- BaPtSe (P213): HSE06 net spin moment 0.00 μB/atom
- BaPbO2 (#15): r2SCAN net spin moment 0.00 μB/atom
- PbCd5Ti7O20 (#1): LDA net spin moment 0.00 μB/atom
- Sr2LuSbO6 (R-3): r2SCAN net spin moment 0.00 μB/atom
- Ag2VO4 (#121): r²SCAN+rVV10 net spin moment 0.00 μB/atom
- Sc2Zr2OSe6 (#12): r²SCAN+rVV10 net spin moment 0.00 μB/atom
- LiMg2Ni2Sb2 (#160): PBEsol net spin moment 0.00 μB/atom
- NdZnSbO (#129): r2SCAN (remark: 4f moments left out) net spin moment 0.00 μB/atom
- LiCaLaSe3 (#63): r²SCAN+rVV10 net spin moment 0.00 μB/atom
- Ba2Nb5O5N4 (#123): r2SCAN net spin moment 0.00 μB/atom
- KSr3SiCl3 (#221): r²SCAN+rVV10 net spin moment 0.00 μB/atom
- MgTeO4 (#65): r²SCAN+rVV10 net spin moment 0.00 μB/atom
- Ca2CuN2 (#139): r2SCAN (remark: the magnetic order is undecided) net spin moment 0.19 μB/atom
- CsBaAs (#129): r²SCAN+rVV10 net spin moment 0.00 μB/atom
- CsPa2S6 (Immm): r²SCAN+rVV10 (remark: the magnetic order is undecided) net spin moment 0.13 μB/atom
- CsCl3 (I4/mcm): r²SCAN+rVV10 net spin moment 0.00 μB/atom
- ScNiC (P42/mmc): r²SCAN+rVV10 net spin moment 0.00 μB/atom
- GeBr5Cl (#1): rev-vdW-DF2 net spin moment 0.00 μB/atom
- BaYbIn2Pb2 (#187): r2SCAN net spin moment 0.00 μB/atom
- Fe2NiRh (#139): r2SCAN net spin moment 1.98 μB/atom
- LiLa2HO3 (#71): r²SCAN+rVV10 net spin moment 0.00 μB/atom
- RbBeBr3 (#160): r2SCAN net spin moment 0.00 μB/atom
- Ba3Bi5Sb4 (P4/mmm): r²SCAN+rVV10 net spin moment 0.00 μB/atom
- SnGeI4 (#11): rev-vdW-DF2 net spin moment 0.00 μB/atom